Calculated properties

LAK ΔSCF on r2SCAN geometries predicts that an O atom (of a hydroxyl; neighbours Ga at 1.95 Å (which has 4 O), Zn at 2.07 Å (5 O), Zn at 2.36 Å (5 O); H at 0.968 Å; 0.97 Å from the defect) at interstitial H (charge +1; as a hydroxyl; nearest metals Ga at 2.3 Å, Zn at 2.6 Å, Zn at 2.9 Å, Zn at 3.6 Å and Zn at 3.6 Å) in amorphous InGaZnO4 of low density (5.53 g/cm³) (remark: a learned potential made the glass; includes a lasting rearrangement of the glass; without the cell's charged background, about 0.2 eV higher per unit of positive charge) has an O 1s chemical shift in binding energy, referenced to the average of all O sites in the defect-free film of 1.94 eV.

HSE06 ΔSCF on r2SCAN+rVV10 geometries predicts that an O atom (in CHO2; bonded to C; accepting an H bond from O) of reacted HCOOH (split into CHO2 (on Si) and H (on O)) on amorphous SiO2 after drying, with 1.4 free OH/nm² and exposed, strained Si centers (adsorption density 0.69 nm⁻²) (remark: not checked against measurements; one small patch, and a learned potential made the glass; the surface is metastable, as it has a lower form; other products may be lower) has an O 1s core-level shift (CLS) from the line of O bound to C in gas-phase HCOOH of -0.09 eV.